rhombohedral PbHgS2 [R-3m]; r2SCAN+rVV10 shifted to the HSE06 gap; ordinary refractive index at 589 nm 2.61; index of refraction along c at a wavelength of 589 nm 3.23
monoclinic ZrCu3Zn9 [C2/m]; r2SCAN; L* 78; a* value 3; CIELAB b* 2; colour coordinate C* (CIELAB) 4
tetragonal CrAg8 [I4/mmm]; r2SCAN; orbital-resolved DOS at EF for Cr 3d (eV⁻¹ per Cr atom) 0.24; orbital-resolved DOS at EF for Ag 4d (eV⁻¹ per Ag atom) 0.036
monoclinic Rb2YBiSe4 [P2/m]; r2SCAN+rVV10; C44 26.5 GPa; C55 26.7 GPa; C66 27.2 GPa; C15 -11.7 GPa; C25 11.9 GPa; C35 0.2 GPa